* CH3C(O)2CHC(CH2)O/Mo(110): rev-vdW-DF2 shortest bond from adsorbate C to surface Mo 2.26 Å, shortest bond from adsorbate O to surface Mo 2.09 Å, longest C-C bond length within the adsorbate 1.53 Å, longest C-O bond length within the adsorbate 1.47 Å